According to anisotropic Eliashberg theory in PBEsol, trigonal Sc5S4Cl2 (P-3m1) has a superconducting temperature by anisotropic Eliashberg theory of 5.9 K.

At the DFT-r2SCAN level, KCo4Te4 (Amm2) shows a formation energy of -0.22 eV/atom.